Computed values

a-SiO2 (4.1 F/nm²), intact adsorbed imidazole, surface concentration Γ = 0.69 nm⁻²; r2SCAN on r2SCAN+rVV10 geometries (remark: one small patch, and a learned potential made the glass; the surface is metastable, as it has a lower form); shift of the vacuum level by the adsorbate (relative to the adsorbate-free surface): -0.62 eV